Computed values

Compound & Functional & Separation work [J/m^2] & Shortest interatomic distance across the interface [Å] & Φ(Nb) − Φ(Mo3Ga) [eV] \\
\hline
body-centered cubic Nb(110) on cubic Mo3Ga(110) & r²SCAN+rVV10 & 4.69 & 2.49 & 0.832 \\